Calculations on the (11$\bar{2}$0) face of Cd$_2$HgSeTe$_2$ (space group P3m1, no. 156) (9.0 Å film) with r2SCAN yield an ionization potential (IP) of 5.54 eV. Calculations on a 2D sheet of Ga$_3$H$_2$P$_3$ (space group R3m, no. 160) (1 layer) with PBE+D3(BJ) (remark: doubtful) yield an ionization potential (IP) of 3.57 eV.